Compound & Symmetry & System & Theory & Remark & Result \\
\hline
wurtzite-type Zn$_{0.67}$Mg$_{0.33}$O containing Y at 4.17% of cation sites and charge-balancing cation vacancies at 2.08% of cation sites & - & zero stress, one Zn$_{29}$Mg$_{16}$Y$_{2}$O$_{48}$ special quasirandom structure (SQS) & r2SCAN & not checked against measurements & electromechanical coupling kt² 15.8 % \\
quartz (silicon(IV) oxide) & P3$_{2}$21 & potassium at an interstitial site (K$_{i}$), spin magnetic moments of 1 and 0 μB in charge states 0 and -1, respectively, metastable in charge state 0 & DD-r2SCAN & one charge is never the lowest (negative U) & transition level above valence band (0/-1) 7.41 eV; transition level below conduction band (0/-1) 3.17 eV \\
amorphous Si$_{3}$N$_{4}$ with surface densities of 4.3 NH$_{2}$ and 4.3 NH per nm² & - & reaction NH2* + Si(nBu)(OH)3 → C4H11O3Si* + NH3 (Si(nBu)(OH)3 = butyltrihydroxysilane), surface cell area 1.16 nm², p = 10 Pa & transition-state theory on HSE06-D3(BJ)//r2SCAN+rVV10 & r2SCAN+rVV10 missed its lab check on sticking probabilities; its edge-sharing tetrahedra may be unusually reactive; one patch of a glass that a learned potential made; the slab has a lower form; with estimated vibrations & Arrhenius activation energy of the reaction from the adsorbed state (250 °C) 1.20 eV; log10 of the rate constant of the reaction from the adsorbed state in s⁻¹ (250 °C) 0.8; log10 of the reverse rate constant in s⁻¹ (250 °C) -1.4; log10 of the reaction probability per collision (250 °C) -5.6 \\
Pca2_1 HfO$_{2}$ (011) slab in vacuum (8 cation layers) & - & polarization along c, per 37 Å² cell: 2 H$_{2}$O on each side, 1 H⁺ removed from the positive side and added to the negative side & r2SCAN on r2SCAN+rVV10 geometries & not checked against measurements & surface energy (mean of both faces, relative to the crystal and free H2O at 0 K) 0.28 J/m²; energy relative to the bulk monoclinic (P21/c) phase and free H2O at 0 K 143.4 meV per cation; energy of the crystal that it was cut from relative to the bulk monoclinic (P21/c) phase 61.7 meV per cation \\
F_i defect in amorphous In-Zn oxide, cation ratio In:Zn = 1:3 & - & site occupied as fluoride at defect charge -1, F lying 2.15 Å from one In and 2.16 and 2.24 Å from two Zn cations, electron chemical potential at the CBM, ½F$_{2}$ reference state & r2SCAN & a learned potential made the glass; not checked against measurements; one site in one model & formation energy (charge -1) -2.89 eV \\
gas-phase dissociative electron attachment e⁻ + MoCp2H → MoCp2 + H⁻ & - & - & ωB97M-V//ωB97X-D3(BJ) & not checked against measurements & thermochemical threshold energy at 0 K 1.85 eV \\
amorphous InGaZnO4 of low density (5.53 g/cm³) & - & O atom (bonded to 2 In and 1 Zn; 3.81 Å from the defect) at an O vacancy (charge 0; the missing O was bonded to 3 In and 1 Ga; nearest metals In at 2.2 Å, Ga at 2.2 Å, In at 2.4 Å, In at 2.8 Å and In at 3.0 Å) & r2SCAN & not checked against measurements; a learned potential made the glass; with the core hole its sign may differ & initial-state O 1s binding-energy shift (relative to its element's mean in the defect-free film) -0.38 eV; initial-state O 1s binding-energy shift (relative to the same atom without the defect) 0.20 eV \\
homoepitaxial Cu adatom at a close-packed step of Cu(100), Ag solute atoms sitting in every other site of the step edge & - & - & r2SCAN+rVV10 & this method missed its lab check on metal adatoms; the adatom is metastable, as it's lower once it enters or rearranges the surface; the added element's arrangement is assumed & adsorption energy at the step's foot, from the free atom (negative if bound) -3.920 eV \\
a-SiCN:H (39 at.% H, Si$_{36}$N$_{22}$C$_{28}$H$_{54}$) & - & reaction Si-H + H2S → Si-SH + H2 of one molecule with one Si-H bond, at one 1.49 Å bond picked as typical, with the attacked Si bonded to H at 1.49, N at 1.73, N at 1.78 and C at 1.95 Å, and the leaving H to 1 Si & transition-state theory on r2SCAN+rVV10 & not checked against measurements; the glass is a bond-switching model; no tunnelling or back reaction & log10 of the prefactor in s⁻¹ (including the zero-point term, 900 °C) 11.4 \\
surface reaction SiCl$_{3}$CH$_{2}$CHCH$_{2}$* → SiCl$_{2}$CH$_{2}$CHCH$_{2}$* + Cl* on the Si-terminated MnP-type RhSi(011) surface (axes b < a < c) & - & - & optB88-vdW//rev-vdW-DF2 & the same calculation in rev-vdW-DF2 missed its lab check & activation barrier from the adsorbed reactant 0.98 eV; energy of the transition state relative to the gas-phase reactant -0.25 eV \\
Si$_{3}$Ge (space group P-4m2) in which B replaces 2.08% of the Si atoms (7.5×10²⁰ cm⁻³) & - & ordered alloy, periodic array of neutral dopants, site beside 4 Si, at the undoped r2SCAN lattice, site symmetry -42m, no spin-orbit coupling & r2SCAN & the same calculation in HSE06 missed its lab check; another form is close in energy, and other methods may prefer it & calculated change in the band gap on doping (between the host-like band edges) -0.048 eV \\
reaction CO* → C* + O* on Si-terminated CoSi2(111) precovered with 16.1 Si per nm² & - & 1.12 nm² surface supercell & harmonic transition-state theory on RPBE//rev-vdW-DF2 & the reactant is unbound in this method, so this means little & log10 of the forward rate constant in s⁻¹ (200 °C) -8.0; log10 of the forward rate constant in s⁻¹ (300 °C) -4.6; log10 of the forward rate constant in s⁻¹ (400 °C) -2.2 \\
O interstitial in amorphous In-Ga-Zn-O (In:Ga:Zn = 1:3:2) & - & at a site where it rests at charge 0 as a peroxide ion, with O bonded to Ga at 1.87 Å, Zn at 2.13 Å, In at 2.46 Å, and O bonded to In at 2.18 Å, In at 2.26 Å & r2SCAN & a learned potential made the glass; not checked against measurements, and a related check on crystals missed; one site in one model & transition level above valence band (0/-2) 0.68 eV \\
MgO(111) (hydroxylated, initial bridging OH: 13.1 nm⁻², OH replaced by Cl: 9.8 nm⁻²) & - & reaction OH(surface) + HCl(g) → Cl(surface) + H2O(g), surface unit cell of 0.92 nm² & RPBE//r2SCAN+rVV10 & not checked against measurements; a rebuilt layer, which a real surface needn't reach; this coverage is unstable against its neighbours, or a lower structure was missed & mean reaction energy (from zero up to this coverage) 0.21 eV; mean reaction energy (from 6.6 per nm² up to this coverage) 0.08 eV \\
Al(Me-amd) adsorbed on Co(0001) & - & Me-amd: N,N'-dimethylacetamidinate & rev-vdW-DF2 & - & shortest bond from adsorbate Al to surface Co 2.37 Å; Al-N bond length within the adsorbate 1.93 Å; longest C-N bond length within the adsorbate 1.44 Å; Al-C bond length within the adsorbate 2.35 Å; C-C bond length within the adsorbate 1.49 Å \\
amorphous In-Ga-Zn oxide (In:Ga:Zn = 2:1:1) & - & Zn atom (bonded to 4 O; 3.70 Å from the defect) at interstitial H (charge -1; as H on metal; nearest metals Ga at 1.6 Å, In at 2.1 Å, Ga at 2.9 Å, Ga at 3.3 Å and Ga at 3.7 Å) & HSE06 on r2SCAN geometries & such values missed their lab check; a learned potential made the glass; usually not the lowest form at this charge; includes a lasting rearrangement of the glass & quadrupole coupling C_Q of ⁶⁷Zn -21.7 MHz \\